melt-quenched amorphous InGaZnO4 (quench rate 270 K/ps), O atom (bonded to 2 In and 1 Zn; to 2 In and 1 Ga without the defect; 2.59 Å from the defect) at an O vacancy holding one H (charge -1; as H on metal; the missing O was bonded to 2 In and 1 Ga; nearest metals Zn at 1.7 Å, In at 2.0 Å, In at 2.5 Å, Zn at 3.0 Å and Ga at 3.5 Å); HSE06 on r²SCAN geometries (remark: such values missed their lab check; a learned potential made the glass; it may ionize in a larger cell; metals trap two of the electrons, and in HSE06 such forms are almost never as stable as charge +1; the sign means little, as η is near 1); quadrupole coupling C_Q of ¹⁷O: 2.60 MHz